Compound & Symmetry & Theory & Remark & Formation energy [eV/atom] \\
\hline
SnZrO3 & No. 38 & vdW-DF & - & -2.7 \\
V4ZnSnC2 & No. 187 & DFT-PBEsol & - & -0.4 \\
Co2Si3 & P-4c2 & MACE-MPA-0 (machine-learned potential) & - & -0.3 \\
Pb3TaTi2O9 & P-3m1 & DFT-r2SCAN & - & -2.5 \\
Co3Fe2Pt & No. 156 & DFT-HSE06 & doubtful: it includes the strain energy of another functional's geometry & -0.2 \\
NbAlW2Ru4Co8 & I4mm & SevenNet-l3i5 (machine-learned potential) & - & -0.1 \\
C6H9N3O2 & P21 & r²SCAN+D3(BJ) & - & -0.4 \\
ZnSnO3 & No. 140 & DFT-HSE06 & - & -1.3 \\
Ag8In & I4/mmm & PET-OMAD-S (machine-learned potential) & - & 0.0 \\
Ti4MoWNi2 & No. 123 & SevenNet-l3i5 (machine-learned potential) & - & -0.3 \\
CdGeTeO6 & No. 163 & rSCAN & doubtful: it includes the strain energy of another functional's geometry & -1.5 \\
HfPt2Al & Fm-3m & DFT-PBEsol & - & -1.0 \\
RbNaPb2P2 & No. 156 & DFT (LDA) & doubtful: it includes the strain energy of another functional's geometry & -0.3 \\
KAlTe2 & No. 66 & SevenNet-l3i5+D3(BJ) (machine-learned potential) & - & -0.8 \\
V6PdPt & No. 200 & OFR2 & - & -0.3 \\
HfTe & No. 194 & DFT (LDA) & - & -0.7 \\